KAlTi2O6 [Amm2] / MACE-MPA-0 (machine-learned potential) / shear modulus (Hill average): 34.43 GPa / Young's modulus (Hill average): 89.77 GPa / Poisson's ratio (Hill average): 0.304 / longitudinal speed of sound in a polycrystal: 6.917 km/s / transverse speed of sound in a polycrystal: 3.673 km/s / elastic Debye temperature: 477.4 K
beta-InSe [No. 194] / PBE+D3 / shear modulus (Hill average): 13.93 GPa / Young's modulus (Hill average): 35.72 GPa / elastic constant C11: 61.33 GPa / elastic constant C12: 20.70 GPa / elastic constant C13: 12.84 GPa
fluorite TiO2 [Fm-3m] / PBEsol / shear modulus (Hill average): 87.73 GPa / Young's modulus (Hill average): 237.4 GPa / elastic constant C12: 89.52 GPa / elastic constant C44: 31.39 GPa / Poisson's ratio (Hill average): 0.353 [observed: TiO2 (rutile, P42/mnm): Young's modulus = 283 GPa (ceramic), Poisson's ratio = 0.278 (single crystal, 298 K, Hill average from single-crystal constants, ultrasonic pulse); TiO2 (tetragonal): shear modulus = 113 GPa (polycrystal, 293 K)]
MgYAuIn intermetallic [No. 216] / PET-OMat-S (machine-learned potential) / shear modulus (Hill average): 18.27 GPa / Young's modulus (Hill average): 50.15 GPa / elastic constant C11: 79.55 GPa / elastic constant C12: 58.50 GPa / elastic constant C44: 26.43 GPa / Poisson's ratio (Hill average): 0.372
ordered Ga0.5Al0.5P [No. 156] / LDA / shear modulus (Hill average): 49.31 GPa / Young's modulus (Hill average): 124.3 GPa / elastic constant C11: 158.7 GPa / elastic constant C12: 56.82 GPa / elastic constant C13: 40.87 GPa
Hf8C5 (hafnium carbide) [No. 166] / SevenNet-0 (machine-learned potential) / shear modulus (Hill average): 78.96 GPa / Young's modulus (Hill average): 207.0 GPa / elastic constant C11: 301.1 GPa / elastic constant C12: 123.8 GPa / elastic constant C13: 128.2 GPa / elastic constant C33: 278.3 GPa
Sn3Sb4 (tin antimonide) [No. 176] / PET-MAD-S 1.6 (machine-learned potential) / shear modulus (Hill average): 5.84 GPa / Young's modulus (Hill average): 15.31 GPa / elastic constant C11: 17.66 GPa / elastic constant C12: 10.45 GPa / elastic constant C13: 9.27 GPa / elastic constant C33: 31.49 GPa
RuCo4Si10 (ruthenium cobalt silicide) [No. 12] / PET-OMat-S (machine-learned potential) / shear modulus (Hill average): 60.98 GPa / Young's modulus (Hill average): 162.0 GPa / Poisson's ratio (Hill average): 0.328 / longitudinal speed of sound in a polycrystal: 6.783 km/s / transverse speed of sound in a polycrystal: 3.432 km/s / elastic Debye temperature: 484.6 K
MnFeCo6 intermetallic [No. 123] / SevenNet-0 (machine-learned potential) / shear modulus (Hill average): 55.75 GPa / Young's modulus (Hill average): 147.3 GPa
Ge7C [No. 8] / PET-OMat-S (machine-learned potential) / shear modulus (Hill average): 47.99 GPa / Young's modulus (Hill average): 116.6 GPa
InGaS2 [P-6m2] / MACE-MPA-0+D3(BJ) (machine-learned potential) / shear modulus (Hill average): 22.24 GPa / Young's modulus (Hill average): 55.58 GPa / elastic constant C11: 87.47 GPa / elastic constant C12: 30.81 GPa / elastic constant C13: 8.23 GPa / elastic constant C33: 70.61 GPa
CdZnTe2 [I-42d] / PET-MAD-S 1.6 (machine-learned potential) / shear modulus (Hill average): 17.71 GPa / Young's modulus (Hill average): 46.63 GPa / energy relative to the P3m1 structure: -22.88 meV/atom / Poisson's ratio (Hill average): 0.316 / longitudinal speed of sound in a polycrystal: 3.408 km/s / transverse speed of sound in a polycrystal: 1.767 km/s
Hf2MoCN2 [No. 164] / SevenNet-0 (machine-learned potential) / shear modulus (Hill average): 72.85 GPa / Young's modulus (Hill average): 201.6 GPa / elastic constant C11: 349.5 GPa / elastic constant C12: 215.3 GPa / elastic constant C13: 275.4 GPa / elastic constant C33: 438.2 GPa
VSiC2 [No. 186] / SevenNet-l3i5 (machine-learned potential) / shear modulus (Hill average): 65.62 GPa / Young's modulus (Hill average): 180.0 GPa / elastic constant C11: 354.7 GPa / elastic constant C12: 169.3 GPa / elastic constant C13: 184.0 GPa / elastic constant C33: 322.9 GPa
Ga3BAs3Sb [No. 8] / PET-OMat-S+D3(BJ) (machine-learned potential) / shear modulus (Hill average): 37.51 GPa / Young's modulus (Hill average): 95.51 GPa / Poisson's ratio (Hill average): 0.273 / Vickers hardness (empirical estimate): 5.663 GPa / longitudinal speed of sound in a polycrystal: 4.718 km/s / transverse speed of sound in a polycrystal: 2.635 km/s
CdBe3S2Te2 [No. 35] / SevenNet-0 (machine-learned potential) / shear modulus (Hill average): 21.41 GPa / Young's modulus (Hill average): 56.95 GPa / Poisson's ratio (Hill average): 0.330 / longitudinal speed of sound in a polycrystal: 4.329 km/s / transverse speed of sound in a polycrystal: 2.182 km/s / elastic Debye temperature: 263.3 K